orthorhombic Hf5P7Pd9 (space group Amm2), geometry optimized at the r²SCAN level, axis convention a < c < b; r2SCAN; average Fermi velocity 2.58 ×10⁵ m/s
gaseous FeI2(CO), name: carbonyldiiodoiron; B2GP-PLYP-D3(BJ)//ωB97X-D3(BJ) (remark: not checked against measurements; probably a little low, as the bonds to iodine come out too short); vertical EA 2.34 eV
5-layer stack of BN in Ab Bc Ab Bc Cb stacking, stacking written from the bottom layer up, anion sites capitalized; optB86b-vdW (remark: not checked against measurements); in-plane lattice constant held at the single-layer value 2.510 Å; interlayer E_bind (per interface) 25.49 meV Å⁻²; potential step (top vacuum minus bottom vacuum) 143.6 mV; out-of-plane polarization P_2D (positive upward) 1.271 pC/m
polar orthorhombic (Pca21) ZrO2 with Sm on 12.5% of the cation sites and compensating vacancies on 3.12% of the O sites, stress-free, one quasi-random Zr28Sm4O62 cell; r2SCAN+rVV10 (remark: a more distorted form of the stress-free polar phase is lower); mass per unit volume 6.133 g/cm^3; effective polar phonon frequency ω_eff 274 cm-1
amorphous In-Ga-Zn-O (In:Ga:Zn = 1:3:2), O atom (neighbours Ga at 1.85 Å (which has 4 O), Zn at 1.90 Å (4 O), Ga at 2.09 Å (5 O); 3.48 Å from the defect) at an O vacancy (charge +2; the missing O was bonded to 3 Ga; nearest metals Ga at 1.7 Å, Ga at 1.9 Å, Zn at 3.1 Å, Zn at 3.3 Å and Ga at 3.4 Å), spectral broadening 1 eV, measured ZnO peak used as the energy calibration standard; r2SCAN with half a core hole (remark: such values missed their lab check; a learned potential made the glass; includes a lasting rearrangement of the glass); photon energy at which the O K-edge absorption cross section first reaches 0.25 Mb 531.98 eV; O K-edge absorption centroid position in the 528–548 eV window 538.96 eV; 1st peak energy in O K-XANES (of 3 peaks) 534.1 eV; E_peak (O K-edge XAS, 2nd of 3 peaks) 537.4 eV; energy position of peak 3 of 3 in the O K-edge absorption spectrum 542.4 eV
gas-phase dissociation Ir(acac)(CO) → Ir(CO) + acac, acac: acetylacetonato; PBE0-D3(BJ)//ωB97X-D3(BJ) (remark: not checked against measurements); bond dissociation energy D_0 3.58 eV
reaction of the F⁻ anion with the silicon nitride model compound Si(NH2)2(OH)-NHSiH3 to break the Si–N bond under aqueous conditions, explicit solvation by 3 further H2O, 1 mol dm⁻³ etchant, by an associative mechanism; ωB97M-V/C-PCM//B3LYP-D4 (remark: this method missed its lab check; the change with temperature is unreliable; ωB97M-V's Si-N barriers are far below those from measured etch rates); common logarithm of the transition-state theory (TST) rate per bond per second in 1 molar etchant at 80 °C -0.1
(100)-oriented Si0.5Ge0.5 (2×1 surface reconstruction, termination of 1 Cl/dimer atom), recoil ejection of GeCl from the surface, kick 25° from the outward normal at a random open azimuth to the group GeCl as a whole, which has 2 Ge-Ge and 1 Ge-Si bonds to the surface and whose Ge lies 2.05 Å below the highest atom, 1.22 nm² cell at 0 K; r2SCAN molecular dynamics (remark: not checked against measurements); estimated residual outward kinetic energy of GeCl after escape, for a recoil energy of 7.157 eV 0.35 eV; estimated residual outward kinetic energy of GeCl after escape, for a recoil energy of 8.161 eV 1.34 eV